First-principles data

r²SCAN predicts that Mn3Zn in P4/mmm (remark: metallic, and in good metals electrons carry most of the heat) has a bulk modulus divided by modulus of rigidity of 1.56, a longitudinal speed of sound of 4.93 km/s, a transverse sound velocity of 2.90 km/s, a mean acoustic wave velocity of 3.21 km/s, a TD of 392 K and a κph,min of 1.0 W m⁻¹ K⁻¹.

r²SCAN predicts that Sc6SiTe2 in Pnma (remark: metallic, and in good metals electrons carry most of the heat) has a bulk modulus divided by modulus of rigidity of 1.49, a longitudinal speed of sound of 5.63 km/s, a transverse sound velocity of 3.35 km/s, a mean acoustic wave velocity of 3.71 km/s, a TD of 389 K and a κph,min of 0.85 W m⁻¹ K⁻¹.

r²SCAN predicts that intermetallic CoNi4Zn5 in P4/mmm (remark: metallic, and in good metals electrons carry most of the heat) has a bulk modulus divided by modulus of rigidity of 2.36, a longitudinal speed of sound of 5.39 km/s, a transverse sound velocity of 2.80 km/s, a mean acoustic wave velocity of 3.13 km/s, a TD of 411 K and a κph,min of 1.2 W m⁻¹ K⁻¹.

r²SCAN gives PbAlIO6 in P312 a bulk modulus divided by modulus of rigidity of 2.09, a longitudinal speed of sound of 5.40 km/s, a transverse sound velocity of 2.92 km/s, a mean acoustic wave velocity of 3.26 km/s, a TD of 408 K and a κph,min of 1.1 W m⁻¹ K⁻¹.

r²SCAN gives Ruddlesden–Popper antiperovskite Li7O2Br3 a bulk modulus divided by modulus of rigidity of 1.41, a longitudinal speed of sound of 4.90 km/s, a transverse sound velocity of 2.96 km/s, a mean acoustic wave velocity of 3.27 km/s, a TD of 405 K and a κph,min of 1.0 W m⁻¹ K⁻¹.

r²SCAN gives CaLa7Sc8O24 (calcium lanthanum scandium oxide) in Pm (remark: metallic, and in good metals electrons carry most of the heat) a bulk modulus divided by modulus of rigidity of 2.11, a longitudinal speed of sound of 6.95 km/s, a transverse sound velocity of 3.74 km/s, a mean acoustic wave velocity of 4.18 km/s, a TD of 526 K and a κph,min of 1.4 W m⁻¹ K⁻¹.

r²SCAN predicts that V5MoSi2 (vanadium molybdenum silicide) in P-4m2 (remark: metallic, and in good metals electrons carry most of the heat) has a bulk modulus divided by modulus of rigidity of 2.16, a longitudinal speed of sound of 7.38 km/s, a transverse sound velocity of 3.95 km/s, a mean acoustic wave velocity of 4.41 km/s, a TD of 557 K and a κph,min of 1.5 W m⁻¹ K⁻¹.

r²SCAN predicts that SrFe2OS2 in Pmmn has a bulk modulus divided by modulus of rigidity of 1.89, a longitudinal speed of sound of 4.99 km/s, a transverse sound velocity of 2.78 km/s, a mean acoustic wave velocity of 3.10 km/s, a TD of 347 K and a κph,min of 0.83 W m⁻¹ K⁻¹.